First-principles data

| Compound | Space group | Case | Functional | Remark | Result | experimental value |
|---|---|---|---|---|---|---|
| ScFeO3 | R-3c | - | r2SCAN meta-GGA | - | total magnetic moment per atom 1.0 μ_B/atom | - |
| MgCdMn4Te6 | P3m1 | - | PBEsol+SOC | not the ground state | total magnetic moment per atom 1.7 μ_B/atom | - |
| Cd3Zn3SeTe5 | P3m1 | [0001] axis strained by +3%, remaining dimensions unchanged | DFT (PBEsol) | doubtful: the gap is so narrow that the bands may be crossed or inverted | theoretical band gap Eg 0.1 eV | - |
| CaMgAgLa | Imm2 | - | r2SCAN meta-GGA | - | density of states within about 0.4 eV of the Fermi energy 0.767 states/eV per atom; maximum phonon frequency at Γ (simulation cell) 210.1 cm⁻¹; mixing enthalpy with respect to Fm-3m CaMg2La and Fm-3m CaAg2La 50.09 meV/atom | - |
| TaW4Mo | P-3m1 | - | DFT (PBEsol) | doubtful | bare in-plane plasma frequency ωp,ab 7.291 eV | - |
| Sc2N | I4_1/amd | - | PET-OMat-S (machine-learned potential) | - | bulk modulus B 111 GPa | - |
| Pb5Se4Te | C2/m | +0.75% axial strain in the [001] direction | GFN1-xTB (tight binding) | without LO-TO splitting | highest-frequency Γ mode without LO–TO splitting 179 cm⁻¹ | - |
| TaVMoRu | F-43m | - | DFT-LDA | - | formation energy per atom -0.3 eV per atom | - |
| ZrRu2Sn | Fm-3m | -1% biaxial strain in the (001) plane | HISS | doubtful | theoretical lowest direct band-gap energy E_dir 0.819 eV | - |
| CaY4Se7 | Cm | - | r2SCAN meta-GGA | - | electron band mass 0.58 mₑ | - |
| cristobalite-type AlPO4 | I-4 | -2% biaxial strain in the (001) plane | HSE06 hybrid DFT | - | a-axis lattice constant 4.986 Å; lattice parameter c 7.471 Å; D_calc 2.181 g cm⁻³; ⟨dNN⟩ 1.555 Å; d_min(P–first shell) 1.519 Å; longest P–neighbour distance in the first coordination sphere 1.519 Å | unstrained AlPO4 (phase not stated): density 2.6 g/cm³ (298 K) |
| MgP3 | R-3m | - | DFT (PBEsol) | - | formation energy per atom -0.2 eV per atom | - |
| Rh2CuV | Fm-3m | with the lattice vectors of Rh2CuPb | DFT (PBEsol) | doubtful: the average over energy may be far from the value at the Fermi level itself, and can even change the other way | density of states within about 0.2 eV of the Fermi energy 0.622 states/eV per atom | - |
| SnPbInI7 | Cm | - | DFT (PBEsol) | - | average volume per atom 38 Å³ per atom | - |
| Ba2Sr2Zn | P4/mmm | - | rMS-RPBEl | - | formation energy per atom 0.0 eV per atom | - |
| Al4As3Sb | Amm2 | - | DFT (PBEsol) | - | electron band mass 0.15 mₑ | - |
| AgCuCdSiSe4 | I-4 | with the lattice vectors of AgCuZnSiSe4 | r2SCAN meta-GGA | without LO-TO splitting | highest-frequency Γ mode without LO–TO splitting 436 cm⁻¹ | - |
| BSi2As | I-42d | - | PET-MAD-S 1.6+D3(BJ) (machine-learned potential) | - | min. optical phonon freq. at Γ (imag. as negative) 155.5 cm⁻¹ | - |
| 4H-tin(IV) sulfide | P6_3mc | at p = 2 GPa | DFT-LDA | - | average volume per atom 21 Å³ per atom | - |
| fluorite-type PtSn2 | - | (111) in-plane biaxial strain of +1% | DFT (PBEsol) | - | density of states within about 0.2 eV of the Fermi energy 0.355 states/eV per atom; Fermi-surface average of vF 8.673 10⁵ m/s; strain energy 1.912 meV/atom; average in-plane stress (σxx + σyy)/2 (tensile > 0) 1.403 GPa | - |
| SrIn2I4 | C2/m | at p = 1 GPa | AM05 | - | average volume per atom 40 Å³ per atom | - |
| Sc2AlN3 | I4/mmm | at p = 4.5 GPa | GAM | without LO-TO splitting | highest-frequency Γ mode without LO–TO splitting 700 cm⁻¹ | - |
| Ca4Sn2SeS7 | Pm | - | HSE06 hybrid DFT | - | theoretical lowest direct band-gap energy E_dir 1.737 eV | - |
| La2Pd2Sn | Immm | - | DFT (PBEsol) | - | longitudinal sound speed in the polycrystalline material 3.816 km/s; shear sound speed (polycrystalline) 1.837 km/s; ΘD (elastic) 214.7 K | - |
| HgHfCl6 | R-3 | +4.5% axial strain in the [0001] direction | HISS | - | theoretical lowest direct band-gap energy E_dir 3.908 eV | - |
| YAlN2 | P3m1 | [1-100] axis strained by +3%, remaining dimensions unchanged | r2SCAN meta-GGA | - | strain energy 7.404 meV/atom; tension-positive uniaxial stress 5.603 GPa | - |
| SrAuCuGe2 | I-4m2 | (001) in-plane biaxial strain of +2.25% | HSE12 | - | theoretical band gap Eg 0.0 eV | - |
| Rb2KNa3F6 | C2 | - | PET-MAD-S 1.6 (machine-learned potential) | - | average volume per atom 17 Å³ per atom | - |
| Zr3Ir2NiZnAl2 | Amm2 | - | MACE-MPA-0 (machine-learned potential) | - | bulk modulus B 141 GPa | - |
| Cs2Bi2O5 | P1 | [100] axis strained by -2.25%, remaining dimensions unchanged | HSE06 hybrid DFT | - | theoretical lowest direct band-gap energy E_dir 2.915 eV | - |
| MgCd6Se6Te | R3m | - | DFT-LDA | - | orientationally averaged effective hole mass (harmonic average) 0.248 mₑ | - |
| MoNb2W3 | P4/mmm | - | HSE06 hybrid DFT | - | density of states within about 0.2 eV of the Fermi energy 0.372 states/eV per atom; isotropic shear modulus μ (Hill approximation) 116.7 GPa; Hill Young's modulus EH 306.6 GPa; elastic constant C11 481.2 GPa; elastic constant C12 168.8 GPa; elastic constant C13 170.5 GPa | - |